1. amorphous InGaZnO4 quenched at 3 K/ps, Zn atom (bonded to 4 O at 1.90 to 2.08 Å), defect-free, quenched sample 5: r2SCAN with semicore states (remark: such values missed their lab check; a learned potential made the glass) C_Q(⁶⁷Zn) -19.9 MHz
2. the Σ83 (119)[1-10] symmetric tilt grain boundary in diamond-cubic Si: r2SCAN (remark: not checked against measurements; a lower structure may exist; may depend on the cell's size) W_sep (to plain, relaxed crystal faces) 3.34 J/m²
3. α-quartz SiO2(0001) with a geminal silanol density of 9.7 nm⁻², Cl atom (bonded to Zr; one of 4 alike) of intact adsorbed ZrCl4, coverage 0.70 per nm²: r2SCAN on r2SCAN+rVV10 geometries net Bader charge of the chlorine atom in the ground state -0.58 e, net Bader charge of the core-ionized chlorine atom, core-hole charge included 0.10 e, extra electrons in the adsorbate's Bader volumes with the core hole relative to the ground state (overestimate of charge transfer) 0.11, range of initial-state Cl 2p3/2 core-level shifts among like atoms (max − min) 0.09 eV
4. O vacancy plus added NH near the interface between amorphous SiO2 and the amorphous InGaZnO4 beneath it, 0.8 Å into the amorphous InGaZnO4 from interface 1: HISS (remark: one site in one model; a lower structure may be missing; includes a wider rearrangement of the stack; not checked against measurements) Eb (positive if bound) relative to an isolated NH radical at fixed charge +2 2.21 eV, E_bind(NH) (relative to the isolated radical, Fermi energy at the VBM of amorphous InGaZnO4, positive if exothermic) 2.21 eV, binding energy with respect to the gas-phase NH radical (positive when bound) for a Fermi level in the middle of the amorphous InGaZnO4 band gap 2.21 eV
5. clean Mo(110) surface, triethylaluminium adsorbed on a full inhibitor layer of aniline (bound by aniline → C6H6N* + ½ H2; 2.6 per nm²), 1.54 nm² cell: transition-state theory on rev-vdW-DF2//r2SCAN+rVV10 (remark: not checked against measurements; with estimated vibrations) Arrhenius desorption activation energy of the intact molecule at 250 °C 0.97 eV, log10[k_des,mol (s⁻¹)] at 150 °C 8.4, log10[k_des,mol (s⁻¹)] at 250 °C 10.6, log10[k_des,mol (s⁻¹)] at 350 °C 12.1
6. cyclic C(CH2CH2)CHCHCHCH adsorbed on the Ru(10-11) surface: rev-vdW-DF2 (remark: this method missed its lab check) formation energy (reference species: CH4(g), H2(g)) 4.61 eV
7. amorphous Si3N4 with 4.3 NH2 and 4.3 NH per nm², reaction N-H* + Hf(NMe2)4 → N-Hf(NMe2)3* + HNMe2 (first ligand exchange), 1.16 nm² cell: HSE06-D3(BJ)//r2SCAN+rVV10 (remark: r2SCAN+rVV10 missed its lab check on barriers; its edge-sharing tetrahedra may be unusually reactive; one patch of a glass that a learned potential made) ETS − E(separated reactants) -0.89 eV, Eb,rev referenced to the adsorbed products 0.64 eV, overall energy barrier including desorption (largest rise from any state to a later one) 0.60 eV
8. F-atom loss on electron ionization of gaseous CF3OH (products: CF2OH⁺ + F + 2 e⁻), parent molecule: trifluoromethanol: PBE0-D3(BJ)//ωB97X-D3(BJ) thermochemical onset at 0 K 13.13 eV
9. In-Ga-Zn oxide (amorphous, 4:2:3 metal atomic ratio), Zn atom (bonded to 5 O at 1.98 to 2.32 Å), defect-free, quenched sample 4: HSE06 on r2SCAN geometries (remark: such values missed their lab check; a learned potential made the glass) C_Q(⁶⁷Zn) -11.4 MHz
10. monoclinic hafnium oxide in P21/c, monoclinic, W at an interstitial site, charge +1, spin 1/2, about C1 symmetry, nucleus: Hf with 7 O at 2.10 to 2.26 Å and 1 W at 2.84 Å, 2.84 Å from the atom with the most spin: HSE06 integrated spin magnetization in the atom's Voronoi volume 0.010 electrons, integrated d spin density inside the atomic PAW sphere 0.010 electrons
11. Si-terminated HfSi(210) (lattice constants b < c < a) with adsorbed CH: rev-vdW-DF2 shortest C-Si distance (adsorbate C, surface Si) 1.86 Å, shortest C-Hf distance (adsorbate C, surface Hf) 2.15 Å, d(C–H) in the adsorbate 1.10 Å
12. gas-phase dissociation Ir(EtCp)(CO)2 → Ir(CO)2 + EtCp: B2GP-PLYP-D3(BJ)//ωB97X-D3(BJ) (remark: not checked against measurements) D_0 4.45 eV